Computed values

| crystal | symmetry | method | result |
|---|---|---|---|
| Ti$_{4}$WAl$_{3}$ | P4/mmm | r²SCAN | field gradient Vzz (Ti) 3.28 ×10²¹ V/m²; field gradient's asymmetry (Ti) 0.84; quadrupole coupling size (Ti) 19.6 MHz; highest NQR line (Ti) 3.89 MHz; field gradient Vzz (W) -0.64 ×10²¹ V/m²; field gradient's asymmetry (W) 0.00 |
| ordered CaNi$_{2}$Sn$_{0.5}$Si$_{0.5}$ | P$\bar{3}$m1 | r²SCAN | field gradient Vzz (Ca) -3.66 ×10²¹ V/m²; field gradient's asymmetry (Ca) 0.00; quadrupole coupling size (Ca) 3.61 MHz; highest NQR line (Ca) 0.773 MHz; field gradient Vzz (Sn) 24.3 ×10²¹ V/m²; field gradient's asymmetry (Sn) 0.00 |
| LuPaO4 | P4/mmm | r²SCAN | field gradient Vzz (Lu) -0.031 ×10²¹ V/m²; field gradient's asymmetry (Lu) 0.00; quadrupole coupling size (Lu) 2.60 MHz; highest NQR line (Lu) 0.558 MHz; field gradient Vzz (Pa) 6.00 ×10²¹ V/m²; field gradient's asymmetry (Pa) 0.00 |
| Pr$_{2}$MgIrO$_{6}$ | P2$_{1}$/c | r²SCAN | field gradient Vzz (Mg) 0.62 ×10²¹ V/m²; field gradient's asymmetry (Mg) 0.45; quadrupole coupling size (Mg) 2.98 MHz; highest NQR line (Mg) 0.863 MHz |
| C$_{14}$H$_{17}$NO$_{3}$ | Cc | r2SCAN+rVV10 | field gradient Vzz (N) -4.39 ×10²¹ V/m²; field gradient's asymmetry (N) 0.67; quadrupole coupling size (N) 2.17 MHz; highest NQR line (N) 1.99 MHz |
| Rh$_{2}$PdSn | I4/mmm | r²SCAN | field gradient Vzz (Rh) 0.54 ×10²¹ V/m²; field gradient's asymmetry (Rh) 0.00; field gradient Vzz (Pd) -0.04 ×10²¹ V/m²; field gradient Vzz (Sn) -3.67 ×10²¹ V/m²; field gradient's asymmetry (Sn) 0.00 |
| Pd$_{5}$AgAu$_{4}$ | P4/mmm | r²SCAN | field gradient Vzz (Ag) -1.46 ×10²¹ V/m²; field gradient's asymmetry (Ag) 0.00 |
| Fe(C$_{3}$H$_{6}$O)$_{2}$(SCN)$_{2}$ | P$\bar{1}$ | r2SCAN+rVV10 | field gradient Vzz (O) -16.6 ×10²¹ V/m²; field gradient's asymmetry (O) 0.06; quadrupole coupling size (O) 10.3 MHz; highest NQR line (O) 3.08 MHz; field gradient Vzz (S) 21.0 ×10²¹ V/m²; field gradient's asymmetry (S) 0.12 |
| LaAg$_{2}$In$_{3}$ | C2/m | r²SCAN | field gradient Vzz (La) -4.58 ×10²¹ V/m²; field gradient's asymmetry (La) 0.92; quadrupole coupling size (La) 22.8 MHz; highest NQR line (La) 4.44 MHz |
| Sr$_{3}$AlN$_{3}$ | P2$_{1}$/c | r²SCAN | field gradient Vzz (Al) 1.84 ×10²¹ V/m²; field gradient's asymmetry (Al) 0.13; quadrupole coupling size (Al) 6.52 MHz; highest NQR line (Al) 1.95 MHz |
| LuNi$_{2}$Be$_{3}$ | P6/mmm | r²SCAN | field gradient Vzz (Lu) 35.0 ×10²¹ V/m²; field gradient's asymmetry (Lu) 0.00; quadrupole coupling size (Lu) 2957 MHz; highest NQR line (Lu) 634 MHz; field gradient Vzz (Ni) 4.55 ×10²¹ V/m²; field gradient's asymmetry (Ni) 0.00 |
| Rb2CeI4Br2 | C2/m, #12 | r2SCAN+rVV10 | field gradient Vzz (Rb) -1.31 ×10²¹ V/m²; field gradient's asymmetry (Rb) 0.18; quadrupole coupling size (Rb) 4.21 MHz; highest NQR line (Rb) 2.12 MHz; field gradient Vzz (Ce) -7.40 ×10²¹ V/m²; field gradient's asymmetry (Ce) 0.20 |